Calculations on a sheet of GeSb2Te4 with r2SCAN (remark: doubtful) yield a CBM depth below vacuum of 4.7 eV.
Calculations on iron diantimonide(010) surface (Pnnm, #58) (16.3 Å film) with PBE yield a DOS within ~0.2 eV of E$_F$ of 0.843 states/eV per atom, a spin polarization P close to the Fermi level of -33.89 % and a maximum atom-resolved spin moment of 2.008 Bohr magnetons.